Computed values

Formula; Space group; Case; Theory; Remark; Result
C8H6Se2; P21/c; -; optB88-vdW; -; hole mass (harmonic mean over directions) 2.999 m_e
C2N2S2Se; Pnma; +1.2% biaxial strain in the (001) plane; rVV10; -; "hole mass (harmonic mean over directions) 2.366 m_e; energy relative to the unstrained cell 0.343 meV/atom; mean in-plane stress, positive in tension 0.251 GPa"
TaInCd₂O₆; R3; -; LDA; -; hole mass (harmonic mean over directions) 3.075 m_e
BiYTl₂S₄; P2/m; -; r²SCAN; -; "hole mass (harmonic mean over directions) 0.449 m_e; shear modulus (Hill average) 26.01 GPa; Young's modulus (Hill average) 66.13 GPa; Poisson's ratio (Hill average) 0.271; longitudinal speed of sound in a polycrystal 3.580 km/s"
ErKS₂; P6₃/mmc; -; HSE06; -; "hole mass (harmonic mean over directions) 0.625 m_e; largest spin moment on one atom 2.998 μB"
ordered Sc₀.₅Al₀.₂₅Ga₀.₂₅N; Pm; at p = 5 GPa; GGA-PBEsol; -; hole mass (harmonic mean over directions) 0.423 m_e
ordered SrZr₀.₅Ti₀.₅O₃; P2₁/c; -; r²SCAN; doubtful; hole mass (harmonic mean over directions) 2.563 m_e
Al6N5As; R3; -1% biaxial strain in the (0001) plane; TASK; -; hole mass (harmonic mean over directions) 0.831 m_e
ordered In₀.₅Ga₀.₅Te₀.₅S₂.₅; P1; -; GGA-PBEsol; doubtful; hole mass (harmonic mean over directions) 0.823 m_e
Lu₈O₈H₇F; R3m; -; GGA-PBEsol; -; hole mass (harmonic mean over directions) 1.093 m_e
Mg₄CsSbAs₂; P4/mmm; -; GGA-PBEsol; -; hole mass (harmonic mean over directions) 0.523 m_e
Tl₂O (thallium(I) oxide); R-3m; -; rev-vdW-DF2; -; hole mass (harmonic mean over directions) 0.177 m_e
MgBaC₂N₄; R-3m; -; r²SCAN; doubtful; hole mass (harmonic mean over directions) 1.061 m_e
NbTlNa₂O₄; I-42m; (110) biaxial strain, ε = +2%; mBJ; -; hole mass (harmonic mean over directions) 2.386 m_e
Cu₂Sc₂Ba₃O₅S₂; I4/mmm; -; r²SCAN; -; hole mass (harmonic mean over directions) 1.269 m_e
BiTiBaNaO₆; F-43m; (001) plane strained biaxially by +1%, remaining dimensions unchanged; BLYP; doubtful; hole mass (harmonic mean over directions) 1.400 m_e
BiAg₂LiCl₆; R3; -; r²SCAN; doubtful; hole mass (harmonic mean over directions) 2.392 m_e
TiSnO₃; Amm2; in the unit cell of GeTiO₃; GGA-PBEsol; -; hole mass (harmonic mean over directions) 0.404 m_e
SrMoWS6; C2/c; -; TASK; doubtful; hole mass (harmonic mean over directions) 0.702 m_e
SOCl2; P21/m; -; r2SCAN+D4; -; hole mass (harmonic mean over directions) 2.833 m_e
ordered Cd₀.₂Zn₀.₈S₀.₄Se₀.₆; Imm2; (100) biaxial strain, ε = -1%; GGA-PBEsol; -; "hole mass (harmonic mean over directions) 0.265 m_e; energy relative to the unstrained cell 1.672 meV/atom; mean in-plane stress, positive in tension -1.215 GPa"
SbNSe; P2₁/c; (001) biaxial strain, ε = +2%; optB88-vdW; -; hole mass (harmonic mean over directions) 0.318 m_e
scheelite-type yttrium orthovanadate; -; uniaxial strain ε = -4.5% along [001]; rSCAN; doubtful; hole mass (harmonic mean over directions) 2.144 m_e
MnMg₂As₂O₈; P-1; -; r²SCAN; -; "hole mass (harmonic mean over directions) 4.947 m_e; largest spin moment on one atom 4.527 μB"
MgSnS₂; I-42d; -; GGA-PBEsol; -; hole mass (harmonic mean over directions) 0.724 m_e
ordered Al₂Sn₀.₅Ge₀.₅Te; I-4; uniaxial strain ε = +2.4% along [110]; LMBJ; -; hole mass (harmonic mean over directions) 0.269 m_e
CsTaO3; Pm-3m; -; GGA-PBEsol; doubtful; hole mass (harmonic mean over directions) 0.580 m_e
triclinic bismuth niobate; -; -; r²SCAN; doubtful; hole mass (harmonic mean over directions) 1.303 m_e
OsC₄O₄; Ibam; -; r2SCAN+rVV10; -; hole mass (harmonic mean over directions) 2.165 m_e
POI₃; Pmn2₁; -; rev-vdW-DF2; -; hole mass (harmonic mean over directions) 0.984 m_e
WYbMg₂O₆; R3; -; r²SCAN; doubtful; hole mass (harmonic mean over directions) 2.992 m_e
α-beryllium oxide; -; -3.6% uniaxial deformation along [1-100], cell otherwise fixed; r2SCAN+rVV10; -; "hole mass (harmonic mean over directions) 1.088 m_e; energy relative to the unstrained cell 13.89 meV/atom; uniaxial stress, positive in tension -17.78 GPa"